First-principles data

r2SCAN run on an O vacancy with added H near the interface of amorphous Al2O3 on amorphous SiO2, 1.2 Å into the amorphous Al2O3 from interface 1 (remark: one site in one model; a nearby site is lower; a lower state of another sort isn't counted; includes a wider rearrangement of the stack; a lower structure may be missing; the passivant doesn't stay bonded at the defect; not checked against measurements) finished: binding energy (positive if bound) relative to interstitial H 2.1 Å into the amorphous Al2O3 (Fermi level at the VBM of amorphous Al2O3) = -0.23 eV